DFT results

[MACE-MPA-0+D3(BJ) (machine-learned potential)] monoclinic Cu2SrCaMg2Si2N6 in C2, monoclinic (remark: without LO-TO splitting): highest zone-center phonon frequency = 861 cm-1
[optB88-vdW] monoclinic V2OH2F2 in C2/c, monoclinic, under +1.2% shear between [010] and [001]: mean electron effective mass = 2.33 m_e